Computed values

| compound | symmetry | case | method | remark | result |
|---|---|---|---|---|---|
| gas-phase ion-pair formation e⁻ + HfCp(OMe)3 → HfCp(OMe)2⁺ + OCH3⁻ + e⁻ | - | - | r2SCAN-D4//ωB97X-D3(BJ) | not checked against measurements | 0 K thermochemical threshold energy 8.98 eV |
| reaction Al(CH3CH(CH2)CH3)3I* + TiI3* → Al(CH3CH(CH2)CH3)2I* + Ti(CH3CH(CH2)CH3)I3* on Al-terminated γ-TiAl(110) | - | - | harmonic transition-state theory on optB88-vdW//rev-vdW-DF2 | the same calculation in rev-vdW-DF2 missed its lab check on barriers | log10 of the forward rate constant in site⁻¹ s⁻¹ at 200 °C and unit coverages -0.2; log10 of the forward rate constant in site⁻¹ s⁻¹ at 300 °C and unit coverages 1.9; log10 of the forward rate constant in site⁻¹ s⁻¹ at 400 °C and unit coverages 3.4; log10 of the reverse rate constant in s⁻¹ at 300 °C, per site at unit coverages 1.5 |
| Ru(0001), with a quarter layer of O in hcp hollows (2×2) | - | intact adsorbed HCOOH, coverage 0.99 per nm² | r2SCAN on r2SCAN+rVV10 geometries | - | work function of the adsorbate-covered surface 4.65 eV |
| AlN (wurtzite), In content 33.3% of cation sites | - | (0001)-oriented film at 0% biaxial strain, single Al32In16N48 special quasirandom structure | DFT (PBEsol) | not checked against measurements | v_L along c at constant D 8.24 km s⁻¹ |
| gas-phase formation of Ga(C2H5)2(CH3) and Al(C2H5)(CH3)2 from Ga(C2H5)3 and Al(CH3)3 via ligand exchange | - | - | PW6B95-D3(BJ)//ωB97X-D3(BJ) | not checked against measurements | enthalpy change of the reaction at 298 K 2.4 kJ mol⁻¹ |
| alpha-quartz SiO2 | P3221 | vacancy of O next to a vacancy of O, charge -1, spin 1/2, about C2 symmetry, nucleus: O with 2 Si at 1.61 Å, 3.67 Å from the atom with the most spin, mean of 2 alike | hybrid DFT (HSE06) | - | Fermi contact hyperfine coupling a_iso of ¹⁷O -6.08 MHz; electron–nuclear dipolar coupling constant T for ¹⁷O (A∥ = A_iso + 2T) -0.68 MHz; C_Q(¹⁷O) -5.58 MHz; asymmetry parameter of the electric-field-gradient (EFG) tensor 0.15; N↑ − N↓ in the atom's Voronoi cell 0.016 electrons; atomic s spin population ρ_s (PAW sphere) 0.001 electrons |
| β-Si3N4(0001) with 6.0 NH2 and 6.0 NH per nm² | - | etch step (*N)2(*NH)Si(NH2) + HF(g) + HF(g) → (*N)2(*NH)SiF + HF(g) + NH3(g) (HF replacing NH2, with a second HF as the proton's relay), 1.50 nm² cell | transition-state theory on ωB97M-V//r2SCAN+rVV10 with a CCSD(T) cluster correction | r2SCAN+rVV10 missed its lab check on barriers; a higher saddle may lie on the way; the saddle covers only a later part of the step | log10 of the rate coefficient in s⁻¹ for crossing the activation barrier from an intermediate, 25 °C -7.4; log10 of the rate coefficient in s⁻¹ for crossing the activation barrier from an intermediate, 250 °C 1.3; log10 of the rate coefficient in s⁻¹ for crossing the activation barrier from an intermediate, 600 °C 5.9 |
| aluminum nitride (AlN) | P63mc | ordered Sc-for-Al substitution (1 per 2 Al sites), WZ structure, P3m1 AlScN2 cell, charge state q = 0, Sc substituted on whole (0001) planes, tension ∥ [0001], other σ_ij = 0 | DFT (r2SCAN) | - | E_strain at tensile strain ε = 1% 0.5 meV atom⁻¹; E_strain at tensile strain ε = 2.5% 3.3 meV atom⁻¹; E_strain at tensile strain ε = 5% 14.5 meV atom⁻¹; E_strain at tensile strain ε = 7.5% 34.8 meV atom⁻¹; E_strain at tensile strain ε = 10% 64.6 meV atom⁻¹; E_strain at tensile strain ε = 12.5% 103.5 meV atom⁻¹ |
| interstitial H near the interface of nitrided SiO2 on 4H-SiC(11-20) | - | 6.8 Å into the 4H-SiC from interface 2, bonded to 1 C at charge +1, bonded to 4 Si at charge -1 | DFT (r2SCAN) | one site in one model; shallow levels aren't counted | thermodynamically stable charge state with E_F at the 4H-SiC valence band maximum 1 e; thermodynamically stable charge state with the Fermi level at the 4H-SiC CBM -1 e |
| Ru(chd)(CO)3 adsorbed on Al-terminated RuAl(100) precovered with 14.9 Al per nm² | - | 1.61 nm² cell, chd: 1,3-cyclohexadiene | r2SCAN+rVV10//rev-vdW-DF2 | the same calculation in rev-vdW-DF2 missed its lab check on clean surfaces; the surface itself rearranges; the layer is metastable | ΔE_ads (negative for stable adsorption) -1.28 eV |
| single gas-phase pair of neutral Kr and Zr atoms | - | spin-polarized (unrestricted), lowest state found | scalar-relativistic PBE0 | unlike r2SCAN's | net number of unpaired electrons at 1.3 Å 2; net number of unpaired electrons at 1.4 Å 2; net number of unpaired electrons at 1.5 Å 2; net number of unpaired electrons at 1.6 Å 2 |
| amorphous In2O3 (a-In2O3) | - | In atom (bonded to 5 O at 2.10 to 2.20 Å), defect-free, melt-quenched sample 4 | r2SCAN with semicore states | such values missed their lab check, which had only other elements; a learned potential made the glass | ¹¹⁵In NQCC (C_Q) -169 MHz |
| isolated slab with 3 metal-atom layers built from bulk P21/c ZrO2 in the (111) orientation | - | H2O adsorbed on both faces, 4 per 49 Å² on each | r2SCAN on r2SCAN+rVV10 geometries | not checked against measurements; sensitive to the arrangement of H | vacuum-level difference ΔE_vac between the two sides (absolute value) 0.00 eV |
| cuprite Cu2O | - | Sb_Cu center | hybrid DFT (HSE06) | - | shortest Sb–O separation, defect charge +2 2.13 Å; off-center distance of the Sb dopant, charge state +2 0.01 Å; shortest Sb–O separation, defect charge +1 2.17 Å; off-center distance of the Sb dopant, charge state +1 0.01 Å; shortest Sb–O separation, defect charge 0 2.23 Å; off-center distance of the Sb dopant, charge state 0 0.00 Å |
| reconstructed fluorinated monoclinic HfO2(-111) surface bearing F, after replacement of 0.8 O atoms per nm² with 2 F each | - | cell area 1.31 nm² | rev-vdW-DF2//r2SCAN+rVV10 | a rebuilt layer, which a real surface needn't reach | E_vac(modified) − E_vac(unmodified), each relative to the potential deep in the slab 0.44 eV |
| bare W(110) | - | reaction LaCp3 → C15H14La* + H* (by C-H scission; LaCp3 = tris(cyclopentadienyl)lanthanum), 1.13 nm² cell | rev-vdW-DF2//r2SCAN+rVV10 | not checked against measurements | energy of the adsorbed products relative to the separated reactants, with surface annealing -4.09 eV |